Calculated properties

compound	space group	system	theory	remark	result
Fe-Pt-Ni compound Fe3PtNi2	P3m1, No. 156	-	DFT-LDA	-	mean density of states in a window of roughly ±0.2 eV centred on EF 1.459 states/eV per atom; spin polarization ratio near the Fermi energy -41.18 %; maximum atom-resolved spin moment 2.566 Bohr magnetons; μ_orb of the most magnetic element 0.076 Bohr magnetons
titanium aluminum ruthenium nitride Ti2AlRuN4	P-6m2, No. 187	-	HSE03	-	mean density of states in a window of roughly ±0.2 eV centred on EF 0.319 states/eV per atom
PtCuAl	Imma	-	WC	-	mean density of states in a window of roughly ±0.2 eV centred on EF 0.382 states/eV per atom
Ta-Pt compound TaPt7	C2/m, No. 12	-	WC	-	mean density of states in a window of roughly ±0.2 eV centred on EF 0.756 states/eV per atom
Fe-Pt-Pd-Ni compound Fe2PtPdNi4	P4/mmm, No. 123	-	DFT-LDA	-	mean density of states in a window of roughly ±0.2 eV centred on EF 0.868 states/eV per atom; spin polarization ratio near the Fermi energy -58.42 %; maximum atom-resolved spin moment 2.858 Bohr magnetons; MAE per atom (> 0 for easy axis) -0.013 meV atom⁻¹; magnetocrystalline anisotropy constant K (K > 0 for an easy axis) -0.184 MJ/m³; μ_orb of the most magnetic element 0.095 Bohr magnetons
Mg-Hf-Ni-Al compound MgHf2Ni4Al	P-3m1, No. 164	-0.5% biaxial strain in the (10-10) plane	r2SCAN meta-GGA	-	mean density of states in a window of roughly ±0.2 eV centred on EF 0.601 states/eV per atom; energy relative to the unstrained structure 0.585 meV atom⁻¹; mean in-plane stress (negative in compression) -1.181 GPa
La2FeTe	R-3m	-	WC	-	mean density of states in a window of roughly ±0.2 eV centred on EF 1.498 states/eV per atom; ⟨vF⟩ 1.912 10⁵ m/s; spin polarization ratio near the Fermi energy -50.54 %; maximum atom-resolved spin moment 2.128 Bohr magnetons
TiTeSe2	Pm, No. 6	-	mBEEF	doubtful: the average over energy may be far from the value at the Fermi level itself, and can even change the other way	mean density of states in a window of roughly ±0.2 eV centred on EF 0.155 states/eV per atom
Co-Cu-Al compound Co2CuAl	P4/mmm, No. 123	-	r2SCAN meta-GGA	doubtful: it relaxed to a cell whose proportions differ from the given one's by over 8%	mean density of states in a window of roughly ±0.2 eV centred on EF 0.618 states/eV per atom; ⟨vF⟩ 3.866 10⁵ m/s; spin polarization ratio near the Fermi energy -55.68 %; elastic stiffness c11 196.1 GPa; elastic stiffness c12 227.3 GPa; elastic stiffness c13 105.6 GPa
Cd2Hg3S2Te3	Imm2, No. 44	at 3 GPa	DFT (PBEsol)	-	mean density of states in a window of roughly ±0.2 eV centred on EF 0.374 states/eV per atom
Ti-Ir compound Ti5Ir	C2/m, No. 12	-	MS-B86bl	-	mean density of states in a window of roughly ±0.2 eV centred on EF 1.393 states/eV per atom
Fe-Co-Pd compound FeCoPd6	P4/mmm, No. 123	-2.25% biaxial strain in the (001) plane	rVV10	-	mean density of states in a window of roughly ±0.2 eV centred on EF 1.208 states/eV per atom; spin polarization ratio near the Fermi energy -63.06 %; maximum atom-resolved spin moment 3.277 Bohr magnetons; MAE per atom (> 0 for easy axis) 0.048 meV atom⁻¹; magnetocrystalline anisotropy constant K (K > 0 for an easy axis) 0.525 MJ/m³; μ_orb of the most magnetic element 0.080 Bohr magnetons
Ru-Co compound Ru7Co3	P-6m2, No. 187	-	DFT (PBEsol)	-	mean density of states in a window of roughly ±0.2 eV centred on EF 0.968 states/eV per atom; spin polarization ratio near the Fermi energy -5.91 %; maximum atom-resolved spin moment 1.164 Bohr magnetons
Co-Cu-Sn compound Co3Cu3Sn2	Pmmm, No. 47	-	PBEsol+SOC	-	mean density of states in a window of roughly ±0.2 eV centred on EF 0.948 states/eV per atom; maximum atom-resolved spin moment 0.771 Bohr magnetons; maximum magnitude of the site-projected orbital moment 0.071 Bohr magnetons
Co-Pd-Ni compound Co3PdNi2	P2/m, No. 10	-	DFT (PBEsol)	-	mean density of states in a window of roughly ±0.2 eV centred on EF 1.142 states/eV per atom; spin polarization ratio near the Fermi energy -74.22 %; Voigt–Reuss–Hill shear modulus 110.9 GPa; isotropic Young's modulus in the Voigt–Reuss–Hill (VRH) scheme 285.8 GPa; maximum atom-resolved spin moment 1.784 Bohr magnetons; Poisson's ratio from the Hill-averaged bulk and shear moduli 0.289
Si5C2Sn3	Cm, No. 8	+2% uniaxial strain along [010], other dimensions held	r2SCAN meta-GGA	-	mean density of states in a window of roughly ±0.2 eV centred on EF 0.205 states/eV per atom
Mo-Ni compound MoNi3	P6_3/mmc, No. 194	-	DFT (PBEsol)	-	mean density of states in a window of roughly ±0.2 eV centred on EF 1.050 states/eV per atom
Nb-Ru compound Nb3Ru	Cmcm, No. 63	+3% biaxial strain in the (001) plane	DFT-LDA	-	mean density of states in a window of roughly ±0.2 eV centred on EF 0.609 states/eV per atom
Hf-Ti-Ir compound Hf3Ti3Ir2	R32, No. 155	-	OFR2	-	mean density of states in a window of roughly ±0.2 eV centred on EF 1.202 states/eV per atom
gold bismuth sulfide Au5BiS4	P-1, No. 2	-	vdW-DF-C09	-	mean density of states in a window of roughly ±0.2 eV centred on EF 0.038 states/eV per atom
lanthanum gallium aluminum silicide La2GaAl4Si	Amm2, No. 38	-	MS0	doubtful	mean density of states in a window of roughly ±0.2 eV centred on EF 0.274 states/eV per atom
Nb-Mo-Ir compound NbMo5Ir2	P-4m2, No. 115	-	r2SCAN meta-GGA	-	mean density of states in a window of roughly ±0.2 eV centred on EF 1.059 states/eV per atom
In-Mn-Pd compound In4MnPd5	P4/mmm, No. 123	-	HSE06 hybrid DFT	not the ground state	mean density of states in a window of roughly ±0.2 eV centred on EF 0.310 states/eV per atom; spin polarization ratio near the Fermi energy -7.56 %; maximum atom-resolved spin moment 4.519 Bohr magnetons
Ti5TaSb2	P-4m2	+2% uniaxial strain along [001]	DFT-LDA	doubtful: the average over energy may be far from the value at the Fermi level itself, and can even change the other way	mean density of states in a window of roughly ±0.2 eV centred on EF 1.609 states/eV per atom